Compound	Space group	Case	Functional	Remark	Workfunction [eV]
Y2RhSn(010) surface	P2_1/m, no. 11	3.9 Å film	PBEsol	-	3.7
TiTaMnIr(110) surface	F-43m, no. 216	8.7 Å film	PBEsol	-	4.6
NaCl-type ruthenium monohydride(110) surface	-	7.0 Å film	PBEsol	-	4.4
FePt5Zn4(110) surface	P4/mmm, no. 123	7.9 Å film	HSE06	-	4.7
LaPtAuSi2(100) surface	P4/nmm, no. 129	8.6 Å film	AM05	-	3.9
BaPdGe3	-	(100) film, about 9 Å thick	r²SCAN	-	3.7
V3WAl2C2	P3m1	(11-20) surface, 4.4 Å film	r2SCAN+SOC	-	4.0
Zr2Pd2AlSb(110) surface	I-42d, no. 122	4.4 Å film	WC	-	3.9
HfCrP(001) surface	Pnma, no. 62	3.7 Å film	PBEsol	-	4.0
Au2Sn(101) surface	I4/mmm, no. 139	17.0 Å film	PBEsol	-	4.3
RhPt2Al4(0001) surface	R-3m, no. 166	13.7 Å film	optB88-vdW	-	4.4
Ti5In(010) surface	Amm2, no. 38	7.3 Å film	r2SCAN+D3(BJ)	-	3.3
copper sulfate (CuSO4)	P-42c, no. 112	(101) facet, 11.8 Å film	PBEsol	-	7.2
ordered BeSn0.5Si0.5P2(100) surface	I-4, no. 82	7.8 Å film	r2SCAN+rVV10	-	5.1
InBiO2	P63/mmc	(10-10) surface, 14.5 Å film	HISS	-	4.1
TiV	P4/nmm	(001) surface, 19.3 Å film	r2SCAN+D3(BJ)	-	3.4
Nb4Ru5Ni	C2/m	(110) surface, 8.0 Å film	r²SCAN	-	4.1
Zr3Pt3ZnAl2	-	(010) film, about 12 Å thick ({10-10} on the underlying hexagonal axes)	HISS+SOC	-	4.0
TiTaGe(001) surface	I4/mmm, no. 139	14.1 Å film	r²SCAN	-	3.6
NpSi(001) surface	Cmcm, no. 63	13.6 Å film	PBEsol	-	4.2
CsCl-type ScAu(110) surface	-	9.5 Å film	HSEsol	-	3.9
Mn2FeSn(110) surface	F-43m, no. 216	4.2 Å film	PBEsol	-	4.3
ZrWGe(100) surface	Pnma, no. 62	14.0 Å film	r2SCAN+SOC	-	3.1
Ni4Al	-	(001) film, about 7 Å thick, with Ga for the outermost Al	HSE06	doubtful: the cells may be in different spin or electronic states, so their differences needn't come from the stated change	4.5
Mg3La4Y(110) surface	P4/mmm, no. 123	8.2 Å film	HSEsol	-	3.1
titanium monosilicide (TiSi)	Cmmm, no. 65	(010) facet, 6.2 Å film	r²SCAN	-	3.5
ordered CdS0.6Se0.4(100) surface	Immm, no. 71	5.8 Å film	LDA	-	5.2
Sc5PtIn4(101) surface	P4/mmm, no. 123	9.6 Å film	r2SCAN+SOC	-	3.5
HfTaSe2Te2	C2/m, no. 12	sheet, 2 layers	rVV10	-	4.6
BaPdCuSb2(100) surface	P4/nmm, no. 129	9.3 Å film	r2SCAN+SOC	-	3.8
Sr2MnO3Cl	P4/nmm	(100) surface, 3.9 Å film	LDA	-	3.9
Cr2Rh5	-	(001) film, about 10 Å thick ({11-23} on the underlying hexagonal axes), with Au for the outermost Rh	r²SCAN	doubtful	4.6